DFT results

At the PBEsol on HSE06 geometries level, the Clᵢ defect in Si (charge 0, spin 1/2, about C2 symmetry, nucleus: Si with 4 Si at 2.35 to 2.36 Å, 3.25 Å from the atom with the most spin, mean of 2 alike) (remark: the cell is far too small for this state; sensitive to the k-mesh; the isotropic part lacks core polarization) shows an isotropic ²⁹Si hyperfine coupling a of -13.5 MHz and an axial ²⁹Si hyperfine coupling b (A∥ = a + 2b) of 0.22 MHz.